Simulation summary

| crystal | system | theory | remark | minimum energy thermochemically required for the reaction at 0 K [eV] |
|---|---|---|---|---|
| gas-phase dissociative electron attachment e⁻ + SiBr(OMe) → SiBr + OCH3⁻ | - | PBE0-D3(BJ)//ωB97X-D3(BJ) | not checked against measurements | 3.14 |
| gas-phase dissociative ionization e⁻ + MoCp(allyl)(CO)2 → MoCp(CO)2⁺ + allyl + 2 e⁻ | - | r²SCAN-D4//ωB97X-D3(BJ) | not checked against measurements; a ground state's spin is unsure | 10.21 |
| gas-phase ion-pair formation e⁻ + ZnEt(NHMe) → ZnEt⁻ + NHMe⁺ (rearranged) + e⁻ | - | CCSD(T)//ωB97X-D3(BJ) | not checked against measurements | 8.49 |
| electron-attachment-induced cleavage of vapor-phase MgFCl into neutral MgF and the atomic chlorine anion | - | CCSD(T)//ωB97X-D3(BJ) | not checked against measurements | 1.21 |
| gas-phase dissociative ionization e⁻ + Nb(vinyl)Cl4 → Nb(vinyl)Cl3⁺ (rearranged) + Cl + 2 e⁻ | - | PBE0-D3(BJ)//ωB97X-D3(BJ) | not checked against measurements | 10.40 |
| gas-phase dissociative ionization e⁻ + nPr → C2H5 + CH2⁺ + 2 e⁻ | parent molecule: propyl radical | PBE0-D3(BJ)//ωB97X-D3(BJ) | not checked against measurements | 14.62 |
| the gas-phase ion-pair formation e⁻ + HfCl(OMe)3 → Hf(OMe)3⁺ + Cl⁻ + e⁻ | - | ωB97M-V//ωB97X-D3(BJ) | not checked against measurements | 7.80 |
| Cl-atom loss on electron ionization of gaseous CoCl(CO) (products: Co(CO)⁺ + Cl + 2 e⁻) | - | CCSD(T)//ωB97X-D3(BJ) | not checked against measurements | 11.59 |
| electron-induced dipolar dissociation of gaseous MnCl(CO) into Cl⁻ and Mn(CO)⁺ | - | B2GP-PLYP-D3(BJ)//ωB97X-D3(BJ) | not checked against measurements; spin-contaminated | 7.03 |
| gas-phase dissociative ionization e⁻ + Hf(NMe2)3(OH) → Hf(NMe2)2(OH) + NMe2⁺ + 2 e⁻ | - | r²SCAN-D4//ωB97X-D3(BJ) | not checked against measurements; a ground state's spin is unsure; the ion is taken intact, though it has a lower isomer | 12.44 |
| gas-phase dissociative electron attachment e⁻ + SiMe3Et → SiMe2Et⁻ + CH3 | - | B2GP-PLYP-D3(BJ)//ωB97X-D3(BJ) | not checked against measurements | 3.02 |
| gas-phase dissociative ionization e⁻ + Sn(NMe2) → Sn⁺ + NMe2 + 2 e⁻ | - | B2GP-PLYP-D3(BJ)//ωB97X-D3(BJ) | not checked against measurements | 9.67 |